Calculated properties

* Au4GeBi2 [P21/m], neutral Ge self-interstitial (Ge_i), 28 atoms/cell: PBEsol displacement d_max of the most displaced host atom 0.659 Å
* Ta3Si2 [P4/mbm], neutral H interstitial (H_i), 30 atoms/cell: r²SCAN displacement d_max of the most displaced host atom 0.044 Å
* NbMo3As6 [Cm], neutral B interstitial (B_i), 30 atoms/cell: r²SCAN displacement d_max of the most displaced host atom 0.225 Å
* KYIn2Cl6 [R3], neutral Cl vacancy defect (Vac_Cl) (site 2 of 2), 30 atoms/cell: r²SCAN displacement d_max of the most displaced host atom 1.538 Å
* TiNi4Au [F-43m], neutral H interstitial, 24-atom cell: r²SCAN displacement d_max of the most displaced host atom 0.135 Å
* SrMg2N2 [P4mm], neutral Sr vacancy defect (Vac_Sr), 30 atoms/cell: r²SCAN displacement d_max of the most displaced host atom 1.793 Å
* CuSbF6 [Fm-3m], neutral Cu self-interstitial (Cu_i), 32 atoms/cell: r²SCAN displacement d_max of the most displaced host atom 0.135 Å
* La3Rh2Pt7 [C2/m], neutral Xe interstitial, 36-atom cell: r²SCAN displacement d_max of the most displaced host atom 2.117 Å
* NaYO2 [C2/c], neutral Li interstitial (Li_i), 32 atoms/cell: r²SCAN displacement d_max of the most displaced host atom 0.566 Å
* ordered Ga0.8Al0.2P [R3m], neutral Xe interstitial (Xe_i), 40 atoms/cell: r²SCAN displacement d_max of the most displaced host atom 1.563 Å
* Rb2KTlI4 [P2/m], neutral Li interstitial, 32-atom cell: HSE06 displacement d_max of the most displaced host atom 1.390 Å
* Sn2Ge7C3 [Cm], neutral Ge vacancy (site 2 of 7), 48-atom cell: r²SCAN displacement d_max of the most displaced host atom 0.456 Å
* SnSi11 [C222], neutral F interstitial (F_i), 24 atoms/cell: r²SCAN displacement d_max of the most displaced host atom 0.909 Å
* SnPt3Se8 [C2/m], neutral Pt self-interstitial (Pt_i), 24 atoms/cell: r2SCAN+rVV10 displacement d_max of the most displaced host atom 0.462 Å
* BaRhBiO6 [P312], neutral Ba self-interstitial (Ba_i), 27 atoms/cell: r²SCAN displacement d_max of the most displaced host atom 0.425 Å
* IrCo6Ni [P-6m2], neutral H interstitial (H_i), 24 atoms/cell: PBEsol displacement d_max of the most displaced host atom 0.043 Å